Computed values

KIrS2 (R-3m, No. 166) by DFT-PBEsol → conduction-band effective mass 0.38 mₑ
MgZnO2 (P-6m2, No. 187), uniaxial strain ε = +2.4% along [1-100] by GLLB-SC → computed bandgap 2.99 eV; vs experiment: Mg0.5Zn0.5O (alloy): band gap = 4.5 eV (film, metastable solid solution)
Nb5Pd (Cmmm, No. 65), +2% equibiaxial strain in (010), other strain components zero by DFT-HSE06 (remark: without LO-TO splitting) → highest-frequency Γ mode without LO–TO splitting 221 1/cm
BeZnGe2Sb4 (I-4, No. 82) by SevenNet-l3i5 (machine-learned potential) (remark: without LO-TO splitting) → highest-frequency Γ mode without LO–TO splitting 378 1/cm
SrCuAsF (P4/nmm, No. 129), [100]–[001] shear strain: +1.12% by PBEsol+D3(BJ) → D(E) averaged from about 0.2 eV below to about 0.2 eV above EF 0.379 states/eV per atom
Sc4Ga2N (I4/mmm, No. 139) by DFT (LDA) → volume per atom 17.5 A^3/atom
Ir4Sn3Pb5 (P-43m, No. 215) by DFT-r2SCAN → maximum zone-centre vibrational frequency of the computational cell 150.7 1/cm, alloy formation enthalpy from the Fm-3m parent compounds IrSn2 and IrPb2 24.40 meV per atom
LiTiRuBi (F-43m, No. 216) by optPBE-vdW → softest optical mode frequency at q = 0 (negative if unstable) 161.4 1/cm
GaPS2Se2 (P1) by DFT-r2SCAN → computed bandgap 2.21 eV
MgBePH (P3m1) by DFT-PBEsol → isotropic shear modulus μ (Hill approximation) 47.23 GPa, aggregate Young's modulus Y (VRH) 116.5 GPa, C11 178.4 GPa, C12 70.51 GPa, C13 28.45 GPa, C33 94.52 GPa
Au3NbTe4 (P-43m, No. 215), -1% (110) biaxial strain by DFT-PBEsol → energy difference ΔE with respect to the unstrained lattice 1.115 meV per atom, average in-plane stress (tensile positive) -0.611 GPa
RaMgAsH (P3m1, No. 156) by DFT-PBEsol → static k value 15.2